Calculated properties

We ran r²SCAN+rVV10 on Ca3SnTe4 in R-3m (elements: Ca and Sn) and found that its minimum Ca/Sn site-exchange energy is -0.12 eV.